First-principles data

## GaP, Si dopant on a P site (Si_P), charge -1, atom: Ga with 1 Si at 2.35 Å and 3 P at 2.37 Å, 2.3 Å from the defect
r2SCAN results
Bader charge of Ga (ground state): 0.56 e
change in the Bader charge of Ga (from the perfect crystal): -0.24 e

## clean (110) surface of GaAs, surface Ga atom (bonded to 2 As, and to F of the adsorbate; 0.3 Å below the adsorbate-free surface's top heavy atom) beside reacted NF3 (split into FN (on As and Ga) and 2 × F (on Ga)), coverage 0.74 per nm²
r²SCAN on r²SCAN+rVV10 geometries results
remark: other products may be lower
Bader charge of Ga (ground state): 1.03 e
Bader charge of Ga (with the core hole, counting its charge): 1.03 e